DFT results

compound	symmetry	system	method	result
GaS	-	free-standing 2D crystal, +6% uniaxial strain in its plane, at right angles to a shortest lattice vector	PBE	lowest zone-centre optic mode frequency (negative when imaginary) 65.87 cm-1
ordered LiCl₀.₇₅Br₀.₂₅	Cmmm	-3% uniaxial strain along [100], other dimensions held	revPBE	lowest zone-centre optic mode frequency (negative when imaginary) 80.95 cm-1
C54 NbSi₂	-	-	PET-MAD-S 1.6 (machine-learned potential)	lowest zone-centre optic mode frequency (negative when imaginary) 186.8 cm-1
BaMnGe₂	I4/mmm	-	PET-OMat-S (machine-learned potential)	lowest zone-centre optic mode frequency (negative when imaginary) 33.27 cm-1
Sc₂GaAlO₆	P6̄m2	-	PBEsol	lowest zone-centre optic mode frequency (negative when imaginary) 125.0 cm-1; average high-frequency dielectric constant 4.303; direction-averaged n(0) 2.074; ne − no -0.062
CdZnTe2	R3m	-	LDA	lowest zone-centre optic mode frequency (negative when imaginary) 34.24 cm-1
L12 AlFe3	Pm-3m	-	PBE	lowest zone-centre optic mode frequency (negative when imaginary) 226.7 cm-1
Ag3Cl2Br	I4/mmm	-	PBEsol	lowest zone-centre optic mode frequency (negative when imaginary) 26.14 cm-1; average high-frequency dielectric constant 5.799; direction-averaged n(0) 2.408; ne − no 0.006
MgCdZnO₃	P3m1	+4.5% uniaxial strain along [0001]	PET-OMAD-S (machine-learned potential)	lowest zone-centre optic mode frequency (negative when imaginary) 59.78 cm-1
TaMoIr₂	P4/mmm	-	MACE-MPA-0 (machine-learned potential)	lowest zone-centre optic mode frequency (negative when imaginary) 67.40 cm-1
2H-SiC	P6₃mc	+2% biaxial strain in the (11-20) plane	LDA	lowest zone-centre optic mode frequency (negative when imaginary) 263.4 cm-1
In₂PN	P4̄m2	at 2 GPa	PET-MAD-S 1.6 (machine-learned potential)	lowest zone-centre optic mode frequency (negative when imaginary) 93.40 cm-1
Pd₂Si	P6̄2m	at 7.5 GPa	PBEsol	lowest zone-centre optic mode frequency (negative when imaginary) 59.86 cm-1
CaCN₂	R3̄m	+0.5% biaxial strain in the (0001) plane	PBEsol	lowest zone-centre optic mode frequency (negative when imaginary) 247.1 cm-1; average high-frequency dielectric constant 3.433; direction-averaged n(0) 1.853
MoTe2	-	sheet, +0.5% biaxial strain in its plane	LDA	lowest zone-centre optic mode frequency (negative when imaginary) 119.6 cm-1
Pb₄C₃Ge	P4̄3m	-	PBE+D3(BJ)	lowest zone-centre optic mode frequency (negative when imaginary) 55.65 cm-1